compound & symmetry & system & theory & result & lab value \\
\hline
Ti2TaHfO8 & C2/m & under biaxial strain of +4.5% in the (001) plane & DFT (PBEsol) & density of states within about 0.4 eV of the Fermi level 0.518 states/eV per atom; spin polarisation near the Fermi level 52.19 %; largest spin moment on one atom 0.379 μB; energy relative to the unstrained cell 42.48 meV/atom; mean in-plane stress, positive in tension 13.54 GPa & - \\
Zn13Rh & C2/m & - & TASK & density of states within about 0.4 eV of the Fermi level 0.176 states/eV per atom & - \\
Mo2W6Ta3 & C2/m & - & DFT (PBEsol) & density of states within about 0.4 eV of the Fermi level 0.438 states/eV per atom; shear modulus (Hill average) 127.9 GPa; Young's modulus (Hill average) 333.7 GPa; Poisson's ratio (Hill average) 0.305; longitudinal speed of sound in a polycrystal 5.133 km/s; transverse speed of sound in a polycrystal 2.720 km/s & - \\
Sn5CdFe & Ama2 & - & DFT (r2SCAN) & density of states within about 0.4 eV of the Fermi level 0.525 states/eV per atom & - \\
MnIr & P4/mmm & [110]–[001] shear strain: +3.6% & BLYP+SOC & density of states within about 0.4 eV of the Fermi level 1.000 states/eV per atom; largest spin moment on one atom 2.009 μB; largest orbital moment on one atom, in size 0.096 μB & - \\
FeLaMg2Ba & Imma & atomic ordering with C2/m symmetry & SCAN+rVV10 & density of states within about 0.4 eV of the Fermi level 0.717 states/eV per atom & - \\
MnAu5Al & P4/mmm & - & DFT (PBEsol) & density of states within about 0.4 eV of the Fermi level 0.378 states/eV per atom; largest spin moment on one atom 4.221 μB & - \\
PtMn3 & P-4m2 & under biaxial strain of +1.5% in the (100) plane & DFT (PBEsol) & density of states within about 0.4 eV of the Fermi level 1.050 states/eV per atom; largest spin moment on one atom 2.752 μB; energy relative to the unstrained cell 2.219 meV/atom; mean in-plane stress, positive in tension 2.135 GPa & unstrained PtMn3 (cubic, Pm-3m): ordered moment 3 μB (for Mn, 77 K) \\
WHfO4 & P4/nmm & under biaxial strain of +2% in the (001) plane & DFT (PBEsol) & density of states within about 0.4 eV of the Fermi level 0.651 states/eV per atom; energy relative to the unstrained cell 15.97 meV/atom; mean in-plane stress, positive in tension 12.97 GPa & - \\
Co8MoNb2Ta & P3m1 & 2.5 GPa & DFT (r2SCAN) & density of states within about 0.4 eV of the Fermi level 1.133 states/eV per atom; spin polarisation near the Fermi level -25.54 %; largest spin moment on one atom 1.738 μB & - \\
Os4LaAs12 & Im-3 & -2.4% [111] uniaxial strain, lateral dimensions fixed & DFT (r2SCAN) & density of states within about 0.4 eV of the Fermi level 0.543 states/eV per atom; energy relative to the unstrained cell 8.759 meV/atom; uniaxial stress, positive in tension -6.478 GPa & - \\
PdSe2 & C2/m & - & AM05 & density of states within about 0.4 eV of the Fermi level 0.402 states/eV per atom & - \\